DFT results

monoclinic Tl2Cu2ZrTe4 (C2/m) by r2SCANh → calculated band gap 0.38 eV
Ga2SbP (I-42d), temperature: 300, bands: hse06, carriers: electrons, doping: 19 by strained cells' levels (r2SCAN, without spin-orbit coupling) → electrons' deformation potential 5.4 eV
cubic PtGeTe (P213) by r2SCAN+rVV10 → lattice thermal conductivity along a at 300 K by the Boltzmann equation in r2SCAN 16.50 W/(m K), lattice thermal conductivity along b at 300 K by the Boltzmann equation in r2SCAN 16.50 W/(m K), lattice thermal conductivity along c at 300 K by the Boltzmann equation in r2SCAN 16.50 W/(m K), free path beyond which half of the heat is carried at 300 K by the Boltzmann equation in r2SCAN 108.1 nm, mean lattice thermal conductivity with one isotope of each element at 300 K by the Boltzmann equation in r2SCAN 16.95 W/(m K), share of the heat-carrying phonons' scattering that is by four-phonon collisions at 300 K by the Boltzmann equation in r2SCAN 2.6 %
hexagonal Ca2Ga2Br (P63/mmc) by rev-vdW-DF2 → density 3.95 g/cm³, energy above competing phases 24 meV/atom, states at Fermi level 0.34 per eV per atom